Computed values

TiFePd2 (space group I4/mmm) by RPA@PBEsol (remark: doubtful: it includes the strain energy of another functional's geometry) → formation energy -0.47 eV per atom
tetragonal LiAg2PSe4 (space group I-4, tetragonal), in the LiAg2SbSe4 lattice by r²SCAN → mean distance to the nearest neighbour 2.427 Å, mean distance from the P site to its 4 nearest neighbours 2.252 Å